Calculations on Pt replacing Ni in Al3Ni2 in P-3m1 with r²SCAN yield a QTAIM atomic charge q(Pt) of -3.80 e, a Pt site moment, m(Pt) of 0 μ_B, a relaxation volume ΔV_rel of 7.0 Å³, a shortest platinum-aluminum distance of 2.46 Å and a shortest platinum-nickel distance of 2.77 Å.

With r²SCAN on r²SCAN+rVV10 geometries, we obtain for a surface Pt atom (bonded to 9 Pt, and to C and Co of the adsorbate; 0.3 Å above the adsorbate-free surface's top heavy atom) beside the adsorbed product of the step CoCp(CO)2 → Co(C5H5)(CO)* + CO* on adsorbate-free Pt(111) (coverage = 0.94/nm2) (remark: not fully relaxed in its magnetic state; the product may have lower forms) a net Bader charge of the platinum atom in the ground state of -0.02 e and a Q_Bader of Pt (final state, incl. core-hole charge) of 0.04 e.